First-principles data

At the HSE06 level, CdIn4Sb4S (R3m, #160) shows a theoretical min. direct gap of 0.250 eV. At the PBEsol level, Ag2CdSiSe4 (Pmn2_1, #31) shows an average electron effective mass of 0.08 m₀. At the r²SCAN level, H-type lanthanum disilicate (P-1, #2) (+1.5% uniaxial deformation along [010]) shows an energy relative to the unstrained structure of 1.332 meV per atom and a uniaxial stress (tension positive) of 2.133 GPa. At the PBEsol level, CuAgMgSiSe2Te2 (C2, #5) shows an average electron effective mass of 0.10 m₀. According to PBEsol, Al4AsSb3 (I-42m) has a stiffness matrix element C33 of 86.44 GPa, a stiffness matrix element C44 of 39.92 GPa, a Poisson's ratio (Voigt–Reuss–Hill average) of 0.273, a hardness (Vickers, empirical estimate) of 4.702 GPa, a polycrystalline P-wave velocity of 4.902 km/s and a polycrystalline shear wave velocity of 2.741 km/s. According to PBEsol, BaSrCdP2 (Cmc2_1, #36) has a mh* (harmonic average over directions) of 0.325 m₀. At the r²SCAN level, CoNiSi (Pnma) (at 5 GPa) shows a longest Co bond length in the first coordination shell of 2.627 Å and a dilatation ΔV/V of -2.045 %. According to PBEsol, SrCF (C2/m, #12) (biaxial ε∥ = -3%, (001) plane) has an energy relative to the unstrained structure of 10.92 meV per atom and a mean in-plane stress σ∥ (positive = tensile) of -3.318 GPa. At the r²SCAN level, C40 CrSi2 (P6222) (+0.5% uniaxial strain along [0001]) shows a strain averaged over the two transverse directions of -0.107 %. At the r2SCAN+rVV10 level, PbZnSSe (R3m, #160) (pressurized to 2 GPa) shows an average electron effective mass of 0.58 m₀. At the MACE-MPA-0 (machine-learned potential) level, Sc3CoAl (P6_3/mmc, #194) (remark: without LO-TO splitting) shows a top zone-centre optical mode of 275 1/cm. At the HSE06 level, Rb2AgYF6 (Fm-3m) (on the lattice of Rb2KYF6) shows a mean nearest-neighbour distance of 2.440 Å and an average nearest-neighbor distance at the 6-coordinate Ag site of 2.522 Å.